fluorinated rutile SnO2(110) surface with F coverage of 9.3 nm⁻², reaction Sn(C2H5)2* + 2 F* → Sn vacancy + SnF2(C2H5)2(g) at a top Sn atom (originally bonded to 5 O and 1 F), simulation cell with a 1.29 nm² cross-section parallel to the surface by rev-vdW-DF2//r²SCAN+rVV10 (remark: not checked against measurements; a state may be metastable; sensitive to the slab's thickness) → ΔE_des of the etch product 2.55 eV
fluorinated m-ZrO2(-111), F areal density 18.0 × 10¹⁴ cm⁻², reaction Zr(CH3COO)* + 3 F* → Zr vacancy + ZrF3(CH3COO)(g) at a top Zr atom (originally bonded to 6 F; already out on the surface, 6.4 Å from its lattice site), restructured surface, 1.33 nm² supercell by ωB97M-V//r²SCAN+rVV10 (remark: not checked against measurements; the surface has many rebuilt forms, and lower ones may exist; the surface is metastable, as it has a lower form) → ΔE_des of the etch product 3.27 eV
MnCl2(10-14), reaction Mn(PF3)2* + 2 Cl* → Mn vacancy + MnCl2(PF3)2(g) at a top Mn atom (originally bonded to 5 Cl), 1.58 nm² cell by RPBE//r²SCAN+rVV10 (remark: not checked against measurements; a state may be metastable) → ΔE_des of the etch product 0.04 eV
GaF3(01-12) (6-fold coordinated site), reaction Ga(HCOO)* + 2 F* → Ga vacancy + GaF2(HCOO)(g) at a top Ga atom (originally bonded to 6 F), simulation cell with a 2.01 nm² cross-section parallel to the surface by RPBE//r²SCAN+rVV10 (remark: not checked against measurements; a state may be metastable) → ΔE_des of the etch product 2.24 eV
amorphous form of ZrF4, reaction Zr(py)2* + 4 F* → Zr vacancy + ZrF4(py)2(g) (py = pyridine) at a top Zr atom (originally bonded to 6 F), simulation cell with a 1.39 nm² cross-section parallel to the surface by RPBE//r²SCAN+rVV10 (remark: not checked against measurements; one site of one small amorphous model) → ΔE_des of the etch product 1.09 eV
5-fold site on the FeF3(01-12) surface, reaction Fe(CH3)2* + F* → Fe vacancy + FeF(CH3)2(g) at a top Fe atom (originally bonded to 5 F), simulation cell with a 1.33 nm² cross-section parallel to the surface by HSE06-D3(BJ)//r²SCAN+rVV10 (remark: not checked against measurements; a state may be metastable; its electronic state is in doubt) → ΔE_des of the etch product 3.10 eV
HfF4(-111), reaction Hf(CH3)2* + 2 F* → Hf vacancy + HfF2(CH3)2(g) at a top Hf atom (originally bonded to 6 F), 1.78 nm² cell by HSE06-D3(BJ)//r²SCAN+rVV10 (remark: not checked against measurements) → ΔE_des of the etch product 2.64 eV
fluorinated α-phase Al2O3(0001) with 10.2 F per square nanometre, reaction Al(CF3COO)3* → Al vacancy + Al(CF3COO)3(g) at a top Al atom (originally bonded to 3 F and 3 O), restructured surface, 1.37 nm² supercell by rev-vdW-DF2//r²SCAN+rVV10 (remark: not checked against measurements; a state may be metastable; the surface has many rebuilt forms, and lower ones may exist) → ΔE_des of the etch product 4.99 eV
LaF3(0001), reaction La(acnac)2* + F* → La vacancy + LaF(acnac)2(g) (acnac = 4-iminopent-2-en-2-olate) at a top La atom (originally bonded to 9 F), 1.33 nm² cell by RPBE//r²SCAN+rVV10 (remark: not checked against measurements; a state may be metastable) → ΔE_des of the etch product 1.01 eV
InF3 surface with (01-12) orientation, reaction In(THF)* + 3 F* → In vacancy + InF3(THF)(g) at a top In atom (originally bonded to 6 F), simulation cell with a 1.17 nm² cross-section parallel to the surface by r²SCAN+rVV10 (remark: not checked against measurements) → ΔE_des of the etch product 4.73 eV
5-fold site on the ScF3(100) surface, reaction Sc(OiPr)3* → Sc vacancy + Sc(OiPr)3(g) at a top Sc atom (originally bonded to 5 F), simulation cell with a 1.62 nm² cross-section parallel to the surface by rev-vdW-DF2//r²SCAN+rVV10 (remark: not checked against measurements; a state may be metastable; includes a rearrangement of the surface; the vacancy's form may be peculiar to r2SCAN+rVV10) → ΔE_des of the etch product 4.95 eV
α-AlF3(01-12) at its sixfold-coordinated site, reaction Al(py)* + 3 F* → Al vacancy + AlF3(py)(g) (py = pyridine) at a top Al atom (originally bonded to 6 F), simulation cell with a 1.92 nm² cross-section parallel to the surface by RPBE//r²SCAN+rVV10 (remark: not checked against measurements; a state may be metastable) → ΔE_des of the etch product 2.62 eV
ZnF2 surface with (110) orientation, reaction Zn(OiPr)2* → Zn vacancy + Zn(OiPr)2(g) at a top Zn atom (originally bonded to 5 F), simulation cell with a 1.65 nm² cross-section parallel to the surface by RPBE//r²SCAN+rVV10 (remark: not checked against measurements; a state may be metastable) → ΔE_des of the etch product 0.89 eV
SnF4 surface with (001) orientation, reaction Sn(NH2)2* + 2 F* → Sn vacancy + SnF2(NH2)2(g) at a top Sn atom (originally bonded to 6 F), simulation cell with a 1.65 nm² cross-section parallel to the surface by r²SCAN+rVV10 (remark: not checked against measurements) → ΔE_des of the etch product 5.15 eV
BaF2 surface with (111) orientation, reaction Ba(TMEDA)* + 2 F* → Ba vacancy + BaF2(TMEDA)(g) (TMEDA = tetramethylethylenediamine) at a top Ba atom (originally bonded to 7 F), simulation cell with a 1.48 nm² cross-section parallel to the surface by HSE06-D3(BJ)//r²SCAN+rVV10 (remark: not checked against measurements) → ΔE_des of the etch product 5.76 eV
MgF2(110), reaction Mg(OH)* + F* → Mg vacancy + MgF(OH)(g) at a top Mg atom (originally bonded to 5 F), 1.58 nm² cell by HSE06-D3(BJ)//r²SCAN+rVV10 (remark: not checked against measurements) → ΔE_des of the etch product 6.07 eV
HfO2(-111) (monoclinic, chlorinated surface, 9.2 Cl/nm²), reaction Hf(OiPr)2* + 2 Cl* → Hf vacancy + HfCl2(OiPr)2(g) at a top Hf atom (originally bonded to 4 O and 3 Cl), simulation cell with a 1.31 nm² cross-section parallel to the surface by ωB97M-V//r²SCAN+rVV10 (remark: not checked against measurements; includes the strain of a crowded layer; may include a rearrangement of the surface) → ΔE_des of the etch product 2.31 eV
CuCl surface with (110) orientation, reaction Cu(PMe3)2* + Cl* → Cu vacancy + CuCl(PMe3)2(g) at a top Cu atom (originally bonded to 3 Cl), simulation cell with a 1.60 nm² cross-section parallel to the surface by r²SCAN+rVV10 (remark: not checked against measurements; a state may be metastable; the whole slab distorted, so it may not be the real surface) → ΔE_des of the etch product 2.18 eV
MgCl2 surface with (10-14) orientation, reaction Mg(PF3)2* + 2 Cl* → Mg vacancy + MgCl2(PF3)2(g) at a top Mg atom (originally bonded to 5 Cl), simulation cell with a 1.56 nm² cross-section parallel to the surface by ωB97M-V//r²SCAN+rVV10 (remark: not checked against measurements; a state may be metastable) → ΔE_des of the etch product 2.61 eV
bare hexagonal La2O3(0001), reaction LaCl3(PMe3)* + 3 H* (on O) → La vacancy holding 3 H + LaCl3(PMe3)(g) at a top La atom (originally bonded to 6 O), 1.20 nm² cell by HSE06-D3(BJ)//r²SCAN+rVV10 (remark: not checked against measurements; a state may be metastable) → ΔE_des of the etch product 5.17 eV
α-PdCl2(110), reaction PdH2* → Pd vacancy + PdH2(g) at a top Pd atom (originally bonded to 4 Cl), 1.55 nm² cell by r²SCAN+rVV10 (remark: not checked against measurements; a state may be metastable) → ΔE_des of the etch product 3.82 eV
fluorinated bixbyite In2O3(111), with 3.4 F per nm², reaction In(OH)3* → In vacancy + In(OH)3(g) at a top In atom (originally bonded to 3 O and 3 F), 1.78 nm² cell by HSE06-D3(BJ)//r²SCAN+rVV10 (remark: not checked against measurements) → ΔE_des of the etch product 6.51 eV
NiCl2(10-14) with one added NiCl2 unit, reaction Ni(THF)* + 2 Cl* → NiCl2(THF)(g) at the added Ni atom (originally bonded to 4 Cl), simulation cell with a 1.44 nm² cross-section parallel to the surface by ωB97M-V//r²SCAN+rVV10 (remark: not checked against measurements) → ΔE_des of the etch product 1.90 eV
LaCl3 surface with (10-10) orientation, reaction La(N2H4)2* + 3 Cl* → La vacancy + LaCl3(N2H4)2(g) at a top La atom (originally bonded to 8 Cl), simulation cell with a 1.96 nm² cross-section parallel to the surface by HSE06-D3(BJ)//r²SCAN+rVV10 (remark: not checked against measurements; a state may be metastable) → ΔE_des of the etch product 4.59 eV
SrF2 surface with (111) orientation, reaction Sr(NH2)* + F* → Sr vacancy + SrF(NH2)(g) at a top Sr atom (originally bonded to 7 F), simulation cell with a 1.29 nm² cross-section parallel to the surface by r²SCAN+rVV10 (remark: not checked against measurements) → ΔE_des of the etch product 6.44 eV
CoCl2(10-14) with one added CoCl2 unit, reaction CoBr2* → CoBr2(g) at the added Co atom (originally bonded to 4 Cl), simulation cell with a 1.49 nm² cross-section parallel to the surface by r²SCAN+rVV10 (remark: not checked against measurements) → ΔE_des of the etch product 1.52 eV
HfF4(-111), reaction Hf(CH3)* + 3 F* → Hf vacancy + HfF3(CH3)(g) at a top Hf atom (originally bonded to 6 F), 1.78 nm² cell by rev-vdW-DF2//r²SCAN+rVV10 (remark: not checked against measurements) → ΔE_des of the etch product 2.20 eV
CaF2(111), reaction Ca(py)* + 2 F* → Ca vacancy + CaF2(py)(g) (py = pyridine) at a top Ca atom (originally bonded to 7 F), 1.52 nm² cell by HSE06-D3(BJ)//r²SCAN+rVV10 (remark: not checked against measurements) → ΔE_des of the etch product 6.08 eV